harmonic transition-state theory on r2SCAN+rVV10//rev-vdW-DF2 run on decomposition of AlCl3* to AlCl2* + Cl* over aluminum-terminated Al3Ti(110) with preadsorbed fluorine (15.0 atoms/nm²), 1.4 nm² of surface per periodic cell (remark: the same calculation in rev-vdW-DF2 missed its lab check on clean surfaces' barriers; the surface itself rearranges; the layer rearranges into a lower form than its reference; an adsorbed state may be short-lived; the saddle has no imaginary mode on a rigid slab; counts from the reactant's rearranged layer; may include a further rebuilding of the surface; may be too fast, as any rise to the separated fragments isn't counted) finished: log10(k1/s⁻¹), forward step, T = 200 °C = 4.0, log10(k1/s⁻¹), forward step, T = 300 °C = 5.5, log10(k1/s⁻¹), forward step, T = 400 °C = 6.5
harmonic transition-state theory on rev-vdW-DF2 run on the reaction ZrBr4* + H* → ZrBr3* + HBr* on Al-terminated D023-ZrAl3(110) (remark: this method missed its lab check on barriers; the path's real top is probably higher; only an estimate, as no saddle converged) finished: lg(kf/s⁻¹) at 200 °C, site-normalised, unit coverages = -9.6, lg(kf/s⁻¹) at 300 °C, site-normalised, unit coverages = -5.3, lg(kf/s⁻¹) at 400 °C, site-normalised, unit coverages = -2.3, log10 kb (s⁻¹ per site, unit coverages) at 300 °C = 12.5
RPBE on rescaled r2SCAN geometries run on MoSi2 (I4/mmm, tetragonal), free-standing 0.59 nm thick (101) film, 6 atomic layers, Si termination top and bottom, bulk-truncated d12(Si–Mo) = 0.99 Å, ordered N adatoms (7.4 nm⁻²) on the top face only (remark: partly reconstructed from the ideal cut; functionals differ widely on its moments) finished: highest atom-resolved magnetic moment = 0.00 μ_B
r2SCAN run on TiO2 (P42/mnm), rutile-type structure, in tension along [100], other stresses relaxed (remark: past the first instability in r2SCAN) finished: lateral strain ε_lat parallel to [010] at 17.5% axial extension = -7.6 %, lateral strain ε_lat parallel to [010] at 20% axial extension = -8.3 %, lateral strain ε_lat parallel to [010] at 22.5% axial extension = -8.8 %, lateral strain ε_lat parallel to [010] at 25% axial extension = -9.3 %, lateral strain ε_lat parallel to [010] at 27.5% axial extension = -9.7 %, lateral strain ε_lat parallel to [010] at 30% axial extension = -10.0 %
harmonic transition-state theory on rev-vdW-DF2 run on elementary step cyclo[C(CH2CH3)CH2CH2CH2CH]* → cyclo[C(CH2CH3)CH2CH2CHCH]* + H* on the Al/Ru-terminated RuAl(110) surface (remark: this method missed its lab check on barriers) finished: log10(k1/s⁻¹), forward step, T = 200 °C = 10.7, log10(k1/s⁻¹), forward step, T = 300 °C = 11.1, log10(k1/s⁻¹), forward step, T = 400 °C = 11.4, log10 kb (s⁻¹ per site, unit coverages) at 300 °C = 6.4, log10 γ at 300 °C, γ = reaction probability per gas-surface collision = 0.0
r2SCAN ΔSCF on r2SCAN+rVV10 geometries run on clean (0001) surface of cobalt, I atom (bonded to Hf, and to 2 Co of the surface; one of 3 alike) of intact adsorbed HfI4, coverage 1.19 × 10¹⁴ cm⁻² (remark: not checked against measurements) finished: I 3d5/2 BE shift (after adding the work function of the surface without adsorbates, reference: I attached to Hf in HfI4 vapor) = -1.30 eV, I 3d5/2 BE shift, initial-state part (adsorbate-free surface WF added, reference: I bonded to Hf in gas-phase HfI4) = 1.07 eV, I 3d5/2 BE shift due to final-state effects, referenced to I bound to Hf in HfI4 vapor (WF of the adsorbate-free surface added to the BE) = -2.37 eV
r2SCAN+rVV10//rev-vdW-DF2 run on the reaction IrCp(CO)2* + O* → Ir(CO)2* + cyclo[CH(O)CHCHCHCH]* on Ir(211) precovered with 7.7 O per nm², 1.82 nm² cell (remark: the same calculation in rev-vdW-DF2 missed its lab check on clean surfaces' barriers; an adsorbed state may be short-lived; a lower path, on which other bonds change too, may exist; only an estimate, as no saddle converged) finished: activation energy relative to the separately adsorbed reactants = 2.50 eV
HSE06-D3(BJ)//r2SCAN+rVV10 run on silicon (100) surface in the 2×1 reconstruction with one hydrogen atom at each end of every dimer, etch step Br2(g) → Br (held as an anion, near the surface but with no covalent bond to it) + Br (on a further Si and a further Si), with the surface's Si-Si parted (the first reaction of Br2 near the Si-Si back bond of (*Si)2(*SiH)SiBr), computational cell spanning 1.18 nm² in the surface plane (remark: its k-points omit Γ, so the gap may be too wide) finished: calculated band gap of the thin slab before the reaction step, including surface states = 2.10 eV, slab HOMO energy vs. vacuum before the reaction step = -5.71 eV, slab conduction band minimum (CBM) including surface states, relative to vacuum, before reaction = -3.61 eV, calculated transition-state bandgap of the thin slab with surface states = 1.75 eV, calculated electronic gap of the thin slab model with surface-bound products, counting surface states = 1.70 eV
r2SCAN+rVV10 run on amorphous In2O3, reaction In-O + NH3 → In-NH2 + H-O of one molecule with one In-O bond, at one 2.16 Å bond picked as typical, with the attacked In bonded to 6 O, and the leaving O to 4 In at angles of 100°, 110° and 127° to the bond (remark: this method missed its lab check on reaction energies; a learned potential made the glass; other bonds change too; the search is unsure in glasses with a metal) finished: change in Gibbs free energy on reaction at 1 bar per gaseous species and 25 °C = 2.53 eV, change in Gibbs free energy on reaction at 1 bar per gaseous species and 400 °C = 3.21 eV, change in Gibbs free energy on reaction at 1 bar per gaseous species and 900 °C = 4.08 eV
binary-encounter-Bethe (BEB) theory on G0W0 levels//ωB97X-D3(BJ) run on gaseous BiF, name: bismuth monofluoride (remark: not checked against measurements) finished: Maxwell-averaged electron ionisation rate coefficient ⟨σv⟩ at Te = 2 eV = 4.2e-16 m³/s, Maxwell-averaged electron ionisation rate coefficient ⟨σv⟩ at Te = 3 eV = 2.5e-15 m³/s, Maxwell-averaged electron ionisation rate coefficient ⟨σv⟩ at Te = 5 eV = 1.2e-14 m³/s, Maxwell-averaged electron ionisation rate coefficient ⟨σv⟩ at Te = 10 eV = 5.1e-14 m³/s
PBEsol on r2SCAN geometries run on an extra Co atom in amorphous Sc2O3, mean over cells' lowest sites (remark: not checked against measurements; a learned potential made the glass) finished: triple donor level (3+/2+) above Ev = 1.60 eV, double donor level (2+/+) above Ev = 1.79 eV, donor level (+/0) above Ev = 2.57 eV, acceptor level (0/−) above Ev = 3.08 eV
LC-ωPBE-D3(BJ)/SMD//B3LYP-D4 run on Al-P bond breaking by H3PO4(aq) in AlP modeled as an AlCl2(H2O)-PH2 cluster, pathway with the entering group first bound to the metal, at 1 M etchant with 3 more explicit waters (remark: this method missed its lab check; includes the metal's uptake of water; the metal may hold too few waters) finished: ΔG of the reactant complex vs. separated reactants (25 °C) = -5.3 kJ/mol, TS1 Gibbs energy minus the sum of the isolated reactant Gibbs energies (H transfer, T = 25 °C) = -2.3 kJ/mol, Gibbs energy of I1 relative to the free reactants, with the bond whole and no new non-water group on the metal, at 25 °C = -82.7 kJ/mol, Gibbs free energy change at 25 °C from the separated reactants to the second intermediate, with the bond intact and a new non-water ligand on the metal center = -60.6 kJ/mol, free energy of the third activated complex (H transfer) relative to the sum of the individual reactant free energies at 25 °C = -56.1 kJ/mol, free-energy change from the separated reactants to the third intermediate at 25 °C (scissile bond intact, incoming non-water group coordinated to the metal) = -104.9 kJ/mol
PBEsol on rescaled r2SCAN geometries run on WSi2 (I4/mmm), Cl trapped at a vacancy of W, Cl next to 5 Si, including the vacancy's formation, Cl taken from Cl2 gas, removed W referred to the pure element (remark: not checked against measurements; vacancy energies converge slowly with the cell's size in this crystal) finished: dissolution energy neglecting zero-point vibrations = 5.50 eV, solution energy including r2SCAN zero-point energy = 5.53 eV
LAK on r2SCAN geometries run on amorphous In-Zn-O with In:Zn = 1:1, O atom (bonded to 3 In and 1 Zn at 1.92 to 2.28 Å), defect-free, melt-quenched sample 7 (remark: such values missed their lab check; a learned potential made the glass) finished: ¹⁷O NMR quadrupolar coupling parameter C_Q = 1.20 MHz
RPBE on rescaled rev-vdW-DF2 geometries run on inward diffusion of S at the Pd(111) surface, 1.7 S atoms/nm², from its most stable site up to 2.15 Å deep to that 2.15 to 4.3 Å deep (remark: not checked against measurements; a host atom moved far off its site; the saddle leads to a state with a displaced host atom) finished: zero-point-exclusive overall barrier height = 1.35 eV
r2SCAN run on amorphous form of Ga2O3, O atom (of a hydroxyl; neighbours Ga at 1.85 Å (which has 5 O), Ga at 2.01 Å (6 O); H at 1.003 Å; 1.0 Å from the defect) at interstitial H (charge -1; as a hydroxyl; nearest metals Ga at 2.4 Å, Ga at 2.5 Å, Ga at 2.7 Å, Ga at 3.3 Å and Ga at 3.3 Å) (remark: not checked against measurements; a learned potential made the glass; metals trap two of the electrons; includes a lasting rearrangement of the glass; without the cell's charged background, about 0.2 eV higher per unit of positive charge; with the core hole its sign may differ) finished: O 1s binding energy shift in the initial-state approximation, relative to the O mean in the pristine film = -0.07 eV, initial-state oxygen 1s core-electron binding energy minus that of the same atom without the defect = -0.01 eV
r2SCAN on r2SCAN+rVV10 geometries run on a free-standing (0001) film of 7 cation layers cut from wurtzite (P63mc) AlN, 2×2 cell, with 3 × (OH⁻ added on the positive face and H⁺ added on the negative face), doped with 1 Sc for Al per 33 Å² cell, dopants in the outermost cation layer at the polarization's negative face (remark: not checked against measurements) finished: solution energy (taking up rock-salt ScN and giving off wurtzite AlN) = 1.559 eV per Sc
LC-ωPBE-D3(BJ)/SMD//B3LYP-D4 run on the aqueous oxidation of the Ge-Si bond of GeH(SiH3)(OH)-SiH3 (a cluster model of SiGe) by H2O2 with F⁻, 3 further explicit waters, etchant at 1 mol/L, its parts already together, multistep oxidation (remark: this method missed its lab check) finished: relative free energy of the product complex (PC) at 25 °C, with the sum of the isolated reactants set to zero = -421.2 kJ/mol
r2SCAN+rVV10 run on amorphous GeS2 network, one HF molecule, saddle-point configuration at one amorphous cell's bottleneck, nearest atom 2.38 Å from the bottleneck center in the gas-free matrix, minimum penetrant–matrix distance H–S 2.01 Å (remark: a learned potential made the glass) finished: highest harmonic frequency of the guest (host atoms fixed) = 3240 cm-1, 2nd highest harmonic frequency of the guest (host atoms fixed) = 700 cm-1, 3rd highest harmonic vibrational wavenumber of the guest in the rigid glass = 550 cm-1, ω_harm of the guest (4th highest mode, fixed host) = 220 cm-1, ω_harm of the guest (5th highest mode, fixed host) = 170 cm-1
r2SCAN+rVV10 run on polar orthorhombic (Pca21) Hf0.5Zr0.5O2 with Se on 6.25% of the anion sites, zero stress, one Hf16Zr16O60Se4 SQS supercell, best unconstrained minimum-energy path found for switching 32 f.u. (remark: not checked against measurements; the path passes a structure below both polar states) finished: polarization switching barrier = 11.0 meV per formula unit
r2SCAN+rVV10 run on indium-doped ZrO2 in the polar Pca2_1 phase, In on 6.25% of cation sites with compensating V_O on 1.56% of O sites, (111)-oriented film at -2% biaxial strain, single Zr30In2O63 special quasirandom structure, lowest unconstrained polarization-switching path found for 32 formula units finished: average volume per cation in the transition-state structure = 33.64 Å3, calculated bandgap (at the transition state) = 3.92 eV
r2SCAN run on one Ti interstitial in organosilicate glass (SiCOH) with one CH3 per Si, q = 0 e, averaged over the simulation cells (remark: the glass is a bond-switching model) finished: Bader charge of titanium (Ti) at the beginning of the diffusion hop = 1.87 e, M_tot at the migration IS = 0.7 μ_B, nearest-neighbour distance of Ti in the initial state of migration = 1.79 Å, E_strain(IS) of the amorphous host, migration = 11.75 eV
r2SCAN ΔSCF on r2SCAN+rVV10 geometries run on hydroxyl-covered MgO(111) bearing 13.1 bridge-bonded OH per nm², C atom (in C5H5MgO3; bonded to H, O and 2 C; one of 2 alike) of the adsorbed product of the step O-Mg(C5H5)* + O3 → O-Mg(C5H5O3)* (earlier: MgCp2 binds at O-H and loses Cp as CpH), coverage 1.09 × 10¹⁴ cm⁻² (remark: its lab check passed, but had no case like this; the product may have lower forms) finished: C 1s core-level binding energy (CLBE, from the surface's pre-adsorption vacuum level, aligned to one measured peak) = 289.33 eV
r2SCAN on r2SCAN+rVV10 geometries run on clean GaN(10-10), surface N atom (bonded to H and 3 Ga; level with the adsorbate-free surface's top heavy atom) beside the adsorbed product of the step NH3 → NH2* + H* (NH3 dissociates at a bond to H), coverage 1.01 × 10¹⁴ cm⁻² (remark: the product may have lower forms) finished: ground-state q_Bader(N) = -1.48 e, Bader charge of N with the core hole (hole charge included) = -1.31 e
RPBE run on molybdenite (MoS2) (P63/mmc, hexagonal), complex formed by a niobium-for-molybdenum substitution and an oxygen-for-sulfur substitution, 2H, expt. lattice constants, q = -1, Cs defect symmetry finished: mean O–Mo distance (defect O to 2 Mo neighbours) = 2.079 Å
r2SCAN+rVV10 run on isolated slab with 6 metal-atom layers built from bulk P42/nmc ZrO2 in the (110) orientation, indices referred to a 3.6 × 3.6 × 5.2 Å cell, 1 O adsorbed as peroxide per 26 Å² surface cell on each side (remark: not checked against measurements; the bare film is only metastable; it may have no barrier to the lower form; only metastable) finished: energy of the peroxide-bearing film minus that of the bare film and the O2 consumed, per added O = -0.243 eV, ionisation potential shift relative to the clean slab (measured from the bulk valence band maximum, averaged over the two faces) = 0.00 eV
r2SCAN run on tetragonal (P42/nmc) HfO2 with Sc on 3.12% of the cation sites and P on 3.12% of the cation sites, stress-free, one quasi-random Hf30ScPO64 cell (remark: the same calculation in r2SCAN+rVV10 missed its lab check) finished: energy relative to the polar orthorhombic Pca2_1 phase = 0.2 meV per formula unit
harmonic transition-state theory on r2SCAN+rVV10//rev-vdW-DF2 run on step H2* + O* → OH* + H* on Ru(10-15) with a preadsorbed O coverage of 8.9 nm⁻², 1.35 nm² of surface per periodic cell (remark: the same calculation in rev-vdW-DF2 missed its lab check on clean surfaces' barriers; the layer rearranges into a higher form than its reference, and a lower one may exist; the search may have missed a lower arrangement of the layer) finished: lg(kf/s⁻¹) at 200 °C, site-normalised, unit coverages = 7.9, lg(kf/s⁻¹) at 300 °C, site-normalised, unit coverages = 8.6, lg(kf/s⁻¹) at 400 °C, site-normalised, unit coverages = 9.1
rev-vdW-DF2 run on dissociation CH3* → CH2* + H* on the mixed Ni/Si-terminated NiSi(111) surface precovered with 5.2 CH3 per nm², 1.16 nm² of surface per periodic cell finished: breaking C-H bond distance at the TS = 1.94 Å, imaginary frequency of the transition state (magnitude, rigid slab) = 404 cm-1, q_Bader(ads) at the TS = -0.89 e, ZPE correction to Ea,fwd = -0.11 eV
LAK on r2SCAN geometries run on amorphous Ga-Zn-O with Ga:Zn = 2:1, Zn atom (bonded to 4 O at 1.91 to 2.18 Å), defect-free, melt-quenched sample 6 (remark: such values missed their lab check; a learned potential made the glass) finished: electric quadrupole interaction constant C_Q(⁶⁷Zn) = 51.5 MHz
r2SCAN+rVV10 run on amorphous HfO2 with a surface OH density of 6.7 nm⁻², surface O atom (bonded to H and Hf, and to Si of the adsorbate; 1.3 Å below the adsorbate-free surface's top heavy atom) beside intact adsorbed SiH2, coverage 0.84 × 10¹⁴ cm⁻² (remark: one small patch, and a learned potential made the glass; at best metastable, as a reacted form is lower; a bond of the surface opens) finished: O-H bond distance = 0.96 Å, O-Hf bond distance = 2.37 Å, O(surface)-Si(adsorbate) bond distance = 1.75 Å
r2SCAN ΔSCF on r2SCAN+rVV10 geometries run on (101) facet of SiO2 in the α-cristobalite phase capped with 4.9 Cl per nm², O atom (in O3; bonded to O, and to Si of the surface) of reacted O3 (turned into ClO3 (with Cl from the slab, on Si)), coverage 0.61 × 10¹⁴ cm⁻² (remark: not checked against measurements; other products may be lower) finished: O 1s initial-state shift vs O bound to O in gaseous O3 = -1.03 eV